DFT results

Ag3SbO4 (P-43n), uniaxial strain ε = +2% along [110]
functional: r²SCAN
volume per atom: 15.4 Å³ per atom